Simulation summary

rhombohedral Bi6NpO12 [R-3] was studied in HSE06 hybrid DFT, where its calculated minimum direct energy gap equals 3.17 eV.
orthorhombic La4Fe [Fdd2] was studied in r2SCAN meta-GGA, where its Fe local moment equals -0.12 μ_B.
Within r2SCAN meta-GGA, triclinic Tm3CuO6 [P-1] is found to have a total magnetic moment μ_tot excluding 4f electrons of 0.00 μB per formula unit.
Within r2SCAN meta-GGA, Heusler SmAg2In is found to have an Im ε_inter at ħω = 3 eV of 12 and an Im ε_inter at ħω = 5 eV of 7.7.
hexagonal Hf5Sn3Ge [P63/mcm] was studied in r2SCAN meta-GGA, where its mean Bader basin volume V_Bader of Hf equals 16.4 Å3, its mean Bader basin volume V_Bader of Sn equals 27.6 Å3 and its mean Bader basin volume V_Bader of Ge equals 21.2 Å3.
Li2InGaSe4 [I-4] was studied in HSE06 hybrid DFT, where its calculated E_gap equals 2.89 eV.
triclinic C8H28Cl8N4O2Sn [P-1] was studied in HSE06 hybrid DFT, where its calculated minimum direct energy gap equals 4.57 eV, its calculated band gap with SOC equals 4.52 eV and its calculated lowest direct bandgap including spin-orbit interaction equals 4.56 eV.
Within r2SCAN meta-GGA, monoclinic IrZn8Ga2 [C2/m] is found to have an intraband plasma frequency of 4.73 eV, a root-mean-square Fermi velocity of 7.14 ×10⁵ m/s, a ρ·λ of 16.7 ×10⁻¹⁶ Ω m², a plasma frequency along the direction where it is lowest of 4.09 eV, an ω_p,max of 5.43 eV and a ρλ along the most favorable axis of 13.2 ×10⁻¹⁶ Ω m².
Within r2SCAN meta-GGA, hexagonal YZr2Ga6 [P6/mmm] is found to have a K_0 of 104 GPa.
monoclinic Pb3OSeS [P21/m] was studied in r2SCAN+rVV10, where its S-site V_zz equals 3.01 ×10²¹ V/m², its sulfur electric field gradient (EFG) asymmetry parameter equals 0.10, its modulus of the sulfur nuclear quadrupole coupling e²Qq/h equals 5.06 MHz and its highest S NQR frequency equals 2.53 MHz.
Mg2OS [Pmmn] was studied in r2SCAN meta-GGA, where its shear elastic modulus equals 63.9 GPa, its Young's modulus E equals 158 GPa, its transverse contraction ratio equals 0.24, its density equals 2.90 g/cm3, its bulk modulus equals 98.7 GPa and its universal anisotropy equals 0.60.
Within r2SCAN+rVV10, Cs2BaCaBr6 [Pmmn] is found to have a volume of 42.0 Å³ per atom.
Within r2SCAN meta-GGA, tetragonal YZrRu2 [P4/mmm] is found to have an intraband plasma frequency of 5.73 eV, a root-mean-square Fermi velocity of 7.75 ×10⁵ m/s, a ρ·λ of 12.0 ×10⁻¹⁶ Ω m², a plasma frequency along the direction where it is lowest of 5.47 eV, an ω_p,max of 5.85 eV and a ρλ along the most favorable axis of 11.5 ×10⁻¹⁶ Ω m².
Within r2SCAN meta-GGA, monoclinic La4RuZn2 [C2/m] is found to have a 400–700 nm absorption cross section per volume of a sphere in water in the small-particle limit of 17 μm²/μm³ and a 700–1350 nm absorption cross section per volume of a sphere in water in the small-particle limit of 5.0 μm²/μm³.
Within r2SCAN meta-GGA, Zr2Mo3Co [P63/mmc] is found to have a zirconium 4d occupation number per atom of 2.9, a barycentre of the filled part of the Zr 4d band referenced to the Fermi energy of -1.82 eV, a molybdenum 4d occupation number per atom of 5.3, a barycentre of the filled part of the Mo 4d band referenced to the Fermi energy of -2.30 eV, a cobalt 3d occupation number per atom of 7.7 and a barycentre of the filled part of the Co 3d band referenced to the Fermi energy of -2.27 eV.
Within r2SCAN+rVV10, C10H10N2 [P21] is found to have a mean Bader basin volume V_Bader of C of 9.8 Å3, a mean Bader basin volume V_Bader of H of 6.6 Å3 and a mean Bader basin volume V_Bader of N of 17.2 Å3.